Simulation summary

Formula & Symmetry & Functional & Result \\
\hline
As1 B1 In4 P2 Sb2 & Cm & DFT (PBEsol) & formation enthalpy 0.0 eV per atom \\
Ag1 Zn3 & P$\bar{6}$m2 & r2SCAN meta-GGA & Drude plasma energy ħω_p averaged over directions 8.229 eV; Drude ħω_p (ab-plane component) 8.139 eV; ħω_p,c 8.405 eV; ⟨ρλ⟩ (orientational average) 9.936 10⁻¹⁶ Ω m²; ρλ perpendicular to the c-axis 9.633 10⁻¹⁶ Ω m²; ρλ product along [001] 10.60 10⁻¹⁶ Ω m² \\